DFT results

| formula | space group | functional | result |
|---|---|---|---|
| Sn$_{2}$Mg$_{2}$GeO$_{8}$ | C2/m | HSE | lattice parameter a 11.68 Å; lattice parameter b 3.092 Å; lattice parameter c 9.832 Å; crystal density 5.314 g cm⁻³; average distance from each atom to its closest neighbor 1.950 Å; conventional unit cell angle β 121.1 ° |
| Cu$_{2}$MgCa$_{2}$ | P$\bar{3}$m1 | HSE | electronic DOS in a window of about ±0.4 eV centered on the Fermi energy 0.577 states/eV per atom |